Computed values

* clean W(110) surface, C atom (in C3H9Si; bonded to 3 H and Si) of the adsorbed product of the step SiMe3(NMe2) → SiMe3* + NMe2*, adsorbed at a surface density of 0.88 × 10¹⁴ per cm²: r²SCAN ΔSCF on r²SCAN+rVV10 geometries (remark: its lab check passed, but had no case like this; the product may have lower forms) C 1s core-level binding energy (CLBE, Fermi-level reference, aligned to one measured peak) 283.87 eV
* gaseous PbO, name: lead monoxide: ωB97M-V//ωB97X-D3(BJ) Pb(6p) character of the attached electron's orbital at the anion's equilibrium geometry 81 %, O(2p) character of the attached electron's orbital at the anion's equilibrium geometry 14 %, residual weight of the relaxed anion's extra-electron orbital after projecting out the occupied free-atom shells 5 %, root-mean-square (RMS) radius of the orbital occupied by the extra electron in the geometry-optimized anion 2.4 angstrom
* an isolated pair of neutral Ni and Sb atoms, lowest electronic state found, spin-unrestricted: scalar-relativistic PBE0 (remark: unlike r2SCAN's) net unpaired electron count at an internuclear distance of 1.5 Å 3, net unpaired electron count at an internuclear distance of 2 Å 3
* monoclinic ZrO2(-111), hydroxylated (4.5 bridging OH per nm²), full inhibitor layer of butanethiol (bound by BuSH + OH* → C4H9S* + H2O), inhibitor coverage 3.0 nm⁻² (molecules), 1.33 nm² cell: HSE06-D3(BJ)//r²SCAN+rVV10 (remark: r2SCAN+rVV10 missed its lab check on layers' densities and losses) reaction energy per molecule, averaged over the layer -0.58 eV, re-adsorption reaction energy of the least strongly bound molecule -0.36 eV
* C in place of one Si atom 0.4 Å below the Si-terminated ZrSi2(021) surface, axes c < a < b, C relaxes off the site: rev-vdW-DF2 (remark: this method missed its lab check on pure metals; metastable, as the impurity lies lower away from the site) formation energy of substitutional C at the Si site with respect to CH4(g) − 2 H2(g) and Si(s) 3.27 eV, seg. energy (ref. like site at depth 5.3 Å, negative favors this site) -0.99 eV
* Rh [Fm-3m], free-standing 0.67 nm thick (110) film, 5 atomic layers, with 9.8 H atoms/nm² adsorbed in an ordered layer on the top face, 300 K, current along [1-10]: PBEsol on rescaled r²SCAN geometries (remark: not checked against measurements; functionals differ widely on its moments) Sharvin conductance per unit width with EF shifted by -0.2 eV 12.8 G₀/nm, Sharvin conductance per unit width with EF shifted by -0.1 eV 13.2 G₀/nm, Sharvin conductance per unit width with EF shifted by +0.1 eV 14.1 G₀/nm, Sharvin conductance per unit width with EF shifted by +0.2 eV 14.9 G₀/nm
* one Cu atom on free-standing monolayer 1H-MoS2 with a 21.8° tilt boundary of pentagons and heptagons, with S-S bonds, where it lands, in a periodic sheet of 120 atoms: HSE06+rVV10 on r²SCAN+rVV10 geometries (remark: the cell has a second, opposite boundary) top filled electronic level, measured from the vacuum level on the side where the atom sits -5.80 eV, ε_LUMO relative to E_vac on the atom's side -5.41 eV
* neutral aqueous hydrolysis of the Si–N linkage in a Si(OSiH3)(NH2)2-NHSiH3 cluster representing silicon oxynitride, microsolvated by 3 additional waters, in pure water, associative channel: PBE0-D3(BJ)/SMD//B3LYP-D4 (remark: this method missed its lab check) G_rel of the reactant complex (RC) at 25 °C, with the infinitely separated reactants set to zero 7.7 kJ mol⁻¹, Gibbs free energy of the first transition state (Si-O bond formation) relative to the separated reactants at 25 °C 74.7 kJ mol⁻¹, Gibbs free energy of the first intermediate (adduct) relative to the separated reactants at 25 °C -12.4 kJ mol⁻¹, ΔG of the second intermediate vs. separated reactants (adduct, 25 °C) 31.9 kJ mol⁻¹, ΔG(separated reactants → adduct IM3) at 25 °C 8.3 kJ mol⁻¹, ΔG(isolated reactants → Si–N cleavage TS4) at 25 °C 16.1 kJ mol⁻¹